First-principles data

## Si dangling bond backed by three C near the nitrided SiO₂/4H-SiC interface on the polar faces, 0.7 Å into the 4H-SiC from interface 1, the Si face, (0001), of 4H-SiC against nitrided SiO2, total charge 0, reaction: Si-H + HCl → Si-Cl + H2
r2SCAN+rVV10 results
remark: one path at one site in one model; the products have a lower arrangement; not checked against measurements
final-state energy EFS measured from the neutral passivated site and gas-phase HCl at infinite separation: 0.95 eV